DFT results

With HSE06, we obtain for the (10-11) facet of lanthanum yttrium oxide (P6/mmm, no. 191) (4.0 Å thick) a calculated smallest direct gap of 3.749 eV.

With PBEsol, we obtain for Hf3 La2 Y2 (Amm2, no. 38) a formation energy of 0.15 eV/atom.

With PBEsol+D3(BJ), we obtain for Ca1 Ge2 O5 (Pbam, no. 55) a calculated widest gap near the Fermi level of 3.004 eV and a calculated gap between filled and empty levels of 3.004 eV.

With DD-r²SCANH, we obtain for As1 Ba1 O6 V1 (P312, no. 149) a calculated widest gap near the Fermi level of 3.726 eV and a calculated gap between filled and empty levels of 3.726 eV.